Computed values

orthorhombic HgCd2TeSe2 in #36 / DFT-HSE06 / theoretical band gap: 1.00 eV
La2NF in R-3m, (0001) surface / BEEF-vdW, on RPBE's structures / adsorption energy of O by BEEF-vdW: -2.94 eV
triclinic Sc4Ti3O12 in #2, Mg_i center / the study of a defect in HSE06 (with r²SCAN's lattice and size correction) / defect's deepest level by HSE06, from the nearer band edge: 1.08 eV
BaPb3-type yttrium trialuminide / DFT-PBEsol / density: 3.71 g/cm³ / energy above competing phases: -27 meV/atom / states at Fermi level: 0.31 per eV per atom; vs measured: YAl3 (hexagonal, high-temperature): density 3.6 g/cm³
rhombohedral Ba24Nb15VO64 in #160 / DFT-r2SCAN / volume: 17.3 Å³ per atom
trigonal Ag8Al7CrO16 in #164 / r²SCANh / formation energy: -2.13 eV per atom
cubic Fe9Co7 (110) in #221 / RPBE / adsorption energy of O by RPBE: -0.58 eV / adsorption energy of C by RPBE: 1.54 eV / adsorption energy of C less that of O by RPBE: 2.13 eV
kutnohorite CaMn(CO3)2 (10-14) / r²SCAN+rVV10 / semilocal electron affinity: 1.69 eV / semilocal ionisation energy: 5.17 eV
Sc2MnNi3 in R-3m / DFT-r2SCAN / shear modulus: 66 GPa / Young's modulus: 169 GPa
Cu5Sn2Te7 in C2, (102) surface, slab: large / RPBE / adsorption energy of OOH by RPBE: 3.401 eV
orthorhombic Sc3As2S in #71 / DFT-r2SCAN / volume: 19.6 Å³ per atom
triclinic Ni8AlB15O32 in #1 / r²SCAN+U / density: 4.43 g/cm³ / energy above competing phases: 28 meV/atom
orthorhombic CuCdVO4 in #63 / r²SCAN+rVV10 / shear modulus: 36 GPa / Young's modulus: 99 GPa
A15 Nb3Sb / r²SCAN, Reuss's bound at 300 K / Reuss bulk modulus at 300 K by r2SCAN: 175.4 GPa
orthorhombic CaMoO3 in #62 / DFT-PBEsol / magnetic moment: 0.00 μB per atom
tilasite (CaMg(AsO4)F), (100) surface plane / DFT-r2SCAN / semilocal electron affinity: 2.74 eV / semilocal ionisation energy: 7.85 eV
AgAl3As2Te2 in P-4m2, (001) surface / r²SCAN+rVV10 (remark: may be polar) / surface energy: 0.98 J/m²
hexagonal LiBaP (10-12) in #194 / DFT-r2SCAN (remark: on (10−12), C next to Ba and Li, H to Ba, Li and P) / barrier to splitting gaseous CH4 in r2SCAN: 0.837 eV / barrier to splitting adsorbed CH4 in r2SCAN: 0.99 eV / transition-state energy for splitting CH4 in r2SCAN: 0.84 eV
BaBi2O6 in P-31m / DFT-r2SCAN / density: 6.88 g/cm³ / energy above competing phases: -10 meV/atom / cohesive energy: 4.12 eV/atom
Sr2Ir3O8 in C2/m, (100) surface / DFT-r2SCAN / surface energy: 0.86 J/m²
triclinic WSb2O6 (1-10) in #2 / DFT-r2SCAN / surface energy: 0.35 J/m²
tetragonal Ga2SiS (110) in #122 / HSE06, as a correction to r²SCAN+rVV10 / ionisation energy by HSE06 at the most stable face: 5.61 eV / electron affinity by HSE06: 3.50 eV
gamma-calcium sulfate in #180 / DFT-r2SCAN / shear modulus: 37 GPa / Young's modulus: 94 GPa; vs measured: CaSO4 (anhydrite, Cmcm): shear modulus 33.6 GPa (isotropic polycrystal average), Young's modulus 79 GPa
Co3Sn5Ge in C2/m / DFT-r2SCAN / volume: 20.6 Å³ per atom